Formula & Symmetry & Case & Theory & Surface energy γ [J m-2] \\
\hline
orthorhombic Ti₂CaSrO₆(100) slab & Pmc2₁ & - & DFT (r2SCAN) & 1.2 \\
cubic In₅CaO₈(100) slab & F-43m & - & DFT (r2SCAN) & 0.7 \\
Cd5Te4S & R3m & (11-20) surface & r2SCAN+rVV10 & 0.3 \\
rhombohedral Ag₃K₂RbP₂(0001) slab & R-3m & - & r2SCAN+rVV10 & 0.4 \\
Hf2(CN2)N2 & P-3m1 & (01-11) surface & r2SCAN+rVV10 & 1.2 \\
tetragonal Nb₂NiO₆(100) slab & P4₂/mnm & - & r2SCAN+U & 1.1 \\
trigonal Bi₂Hg(0001) slab & P-3m1 & - & DFT (r2SCAN) & 0.2 \\
monoclinic Co₂Zr₆N(011) slab & P2₁/c & NSP calculation & DFT (r2SCAN) & 1.9 \\
rhombohedral PdNiF₆(0001) slab & R-3 & - & r2SCAN+U & 0.7 \\
rhombohedral SnAlMo₃Nb₃(12-32) slab & R3 & - & DFT (r2SCAN) & 2.5 \\
Na3Ag4Sb4 & Immm & (001) surface & r2SCAN+rVV10 & 0.6 \\
Ga2BiSb & I-42d & (102) surface & r2SCAN+rVV10 & 0.6 \\